Calculated properties

Formula & Space group & Method & Maximum long-time d-shell magnetic moment in the paramagnetic phase [Bohr magnetons] & Largest instantaneous d-electron local moment [Bohr magnetons] & Quasiparticle mass enhancement 1/Z \\
\hline
VNi$_{6}$Ge$_{6}$ & P6/mmm & PBEsol+DMFT & 1.591 & 2.408 & 2.119 \\